DFT results

According to r²SCAN, LuPaO4 [I41/amd] has a computed VBM–CBM gap of 2.9 eV.